DFT results

| Crystal | Space group | System | Method | Optical anisotropy Δn (589 nm) |
|---|---|---|---|---|
| AsSeI | P3m1 | gap: own, wavelength: 589, thickness: 500 | r²SCAN | 1.273 |